{"compound": "amorphous InGaZnO4 (cooled at 3 K/ps)", "system": "H that isn't a hydroxyl's at an O vacancy holding one H (charge 0; with one electron trapped on metals)", "method": "HSE06 on r²SCAN geometries", "remark": "not checked against measurements; a learned potential made the glass; such forms are almost never the stable ones; most sites may ionize in a larger cell; some sites aren't minima in HSE06; some sites have a separate and much higher structure than the next lower charge's", "average isotropic ¹H hyperfine coupling constant over 13 sites [MHz]": 72, "lowest ¹H A_iso among 13 sites [MHz]": 5.0, "highest ¹H isotropic hyperfine coupling A_iso among 13 sites [MHz]": 184, "¹H isotropic hyperfine coupling (A_iso) scatter (1σ, N = 13 sites) [MHz]": 59, "isotropic ¹H hfcc, average of the 3 sites where it's bound to 1 In and 1 Ga [MHz]": 52, "isotropic ¹H hfcc, average of the 3 sites where it's bound to 1 In and 1 Zn [MHz]": 95}